First-principles data

[r²SCAN with HSE06 band edges] B6O in R-3m, N on O's site, in the growth that favours it most (remark: further charges may be stable): ΔEf(q = 0) with the Fermi energy at the VBM = 0.23 eV
[r²SCAN with spin–orbit coupling] Sc5TaCo6 in Immm: orbital magnetic moment of tantalum with spins along c = 0.017 Bohr magnetons, orbital moment μL of Ta for b-axis magnetisation = 0.006 Bohr magnetons
[r²SCAN with HSE06 band edges] barium niobium oxide (BaNb2O4) in Pbcm, orthorhombic, O monovacancy, crystallographic site 4d, (x, y, z) = (0.48, 0.65, 0.25): 0–0 transition energy for hole capture starting from charge state -1 = 1.09 eV, luminescence band maximum for radiative capture of a hole by the defect with charge -1 = 0.88 eV
[r²SCAN with spin–orbit coupling] TiMn2B4 in Immm: titanium orbital moment m_orb for S ∥ a = -0.010 Bohr magnetons, manganese orbital moment m_orb for S ∥ a = 0.016 Bohr magnetons, orbital moment μL of Mn for b-axis magnetisation = 0.018 Bohr magnetons